[DFT-r2SCAN] molybdenum diarsenide in C2/m, initial space group C2/m: electronic DOS in a window of about ±0.2 eV centered on the Fermi energy = 0.327 states/eV per atom, isotropic shear modulus μ (Hill approximation) = 95.18 GPa, Hill-averaged Young's modulus = 235.8 GPa, Poisson's ratio from the Hill-averaged bulk and shear moduli = 0.239, isotropic aggregate VP = 5.883 km/s, speed of sound (shear waves, polycrystal) = 3.446 km/s
[DFT-r2SCAN] Ba6Se3TeS2 in C2/m: maximum phonon frequency at Γ (simulation cell) = 182.0 1/cm, enthalpy of mixing ΔH_mix from the P4/mmm end members Ba2SeTe and Ba2SeS = 2.463 meV/atom
[BEEF-vdW] RePt8 in I4/mmm: lowest q = 0 optical phonon frequency ν_opt (minus sign if imaginary) = 77.26 1/cm
[DFT-r2SCAN] Cd5STe4 in I-4m2: ΔHf = -0.6 eV atom⁻¹
[SOGGA] ScBi3S6 in R-3: directional harmonic mean hole mass ⟨1/mh*⟩⁻¹ = 0.811 m₀
[DFT-r2SCAN] In3BN3P in P3m1, +1% biaxial strain in the (11-20) plane: energy relative to the unstrained structure = 2.565 meV/atom, mean biaxial stress (tension positive) = 2.800 GPa
[HSE03] Zr3In in P6_3/mmc, cell parameters taken from Ti3In: calculated VBM–CBM gap = 0.0 eV
[HLE17] InAlSe3 in R3c: directional harmonic mean hole mass ⟨1/mh*⟩⁻¹ = 0.667 m₀